Formula  Symmetry  System  Theory  Remark  Result  measured
GaAlSe₃  Pmm2  superlattice with 2/2 periodicity  r2SCAN meta-GGA  -  theoretical band gap 1.42 eV  -
Ru₃WTi₂Ta₂  P4/mmm  superlattice with 4/4 periodicity  HISS+SOC  -  theoretical band gap 0.00 eV  -
AuAgP₂O₄  Pm  superlattice with 1/1 periodicity  HSE06+D3  -  density 5.745 g/cm³; mean distance to the nearest neighbour 1.693 Å; lattice constant a 5.314 Å; lattice constant b 2.734 Å; lattice constant c 8.934 Å; β of the conventional cell 106.4 °  -
Al₄IrCu  Pmmn  superlattice with 2/2 periodicity  r2SCAN meta-GGA  -  mean distance from Cu to its 8 nearest neighbours 2.513 Å  -
Al₂Co₂Sc  I4/mmm  -  r2SCAN meta-GGA  -  volume 15.1 Å³ per atom  -
ordered GaTe₀.₅Se₀.₅  -  2D sheet, two monolayers stacked with a 180° twist, selenium above tellurium  r2SCAN meta-GGA  doubtful  electron affinity 3.63 eV  -
ordered Ti₃Sn₀.₅Ge₀.₅N  Amm2  superlattice with 1/1 periodicity  r2SCAN meta-GGA  -  density of states within about 0.4 eV of the Fermi level 0.588 states/eV per atom  -
rutile tungsten(IV) oxide  -  -  SCAN  -  formation energy -1.98 eV per atom  WO2 (P21/c): formation enthalpy = -134 kcal/mol
molybdenum monoarsenide  I4₁md  -  vdW-DF3-opt1  -  density of states within about 0.4 eV of the Fermi level 0.672 states/eV per atom  -
L10 PtNi  P4/mmm  -  DFT (PBEsol)  -  lattice constant a 2.682 Å; lattice constant c 3.567 Å; density 16.43 g/cm³; mean distance to the nearest neighbour 2.603 Å; mean distance from Ni to its 12 nearest neighbours 2.629 Å  -
CoSiGe  P4/nbm  superlattice with 2/2 periodicity  r2SCAN meta-GGA  -  density 6.937 g/cm³; mean distance to the nearest neighbour 2.412 Å; lattice constant a 5.567 Å; lattice constant c 9.866 Å; mean distance from Ge to its 15 nearest neighbours 2.824 Å; mean distance from Si to its 15 nearest neighbours 2.767 Å  -
In₄RhCo  Pmmm  superlattice with 2/2 periodicity  vdW-DF-cx  -  volume 20.3 Å³ per atom  -
Sr2CaMgCd2Sb2As2  Cm  -  r2SCAN meta-GGA  -  mean electron effective mass 0.37 electron masses  -
A15 trimolybdenum silicide  -  -  HSEsol  doubtful: the k-mesh, or the interpolation on it, may be too coarse  density of states within about 0.4 eV of the Fermi level 0.383 states/eV per atom  -
Ti4PdCu  Cmmm  -  MACE-MPA-0 (machine-learned potential)  -  elastic Debye temperature 385.9 K  -
MnCu2Ag2ZnAl2  P4mm  1 + 1 superlattice  PBEsol+SOC  -  net magnetic moment 0.44 μB per atom  -